Task: estimate the HSE06 (relaxed in HSE06) result for fluorine incorporated in place of oxygen in the amorphous InGaZnO4 network (E_F = E_C, μ = ½E(F2) and ½E(O2), site with original d(O–Ga) = 1.89 Å, d(O–Zn) = 1.95 Å, d(O–In) = 2.12 Å) (remark: a learned potential made the glass; not checked against measurements; one site in one model).
Answer: formation energy of the defect in the +1 charge state -0.84 eV